With WC, we obtain for Sc2CuAgO4 (C2/m) a CBM effective mass of 0.63 mₑ.